Simulation summary

At the r2SCAN+rVV10 level, the band of the rock of CH2 bonded to C and N (mixed with the rock of CH3 bonded to C; one mode per cell) at the reacting site after the step (O)2Hf(NEtMe)2* + H2O → (O)2Hf(NEtMe)(OH)* + HNEtMe (earlier: Hf(NEtMe)4 binds at O-H and loses NEtMe as HNEtMe, then the grafted group loses NEtMe as HNEtMe to another O-H) on SiO2 (amorphous, surface OH: 4.1 nm⁻²) (1.5 nm² cell) (remark: not checked against measurements; one small patch, and a learned potential made the glass; the product may have lower forms) shows an infrared intensity (per cell, field normal to the surface) of 0.0 km/mol.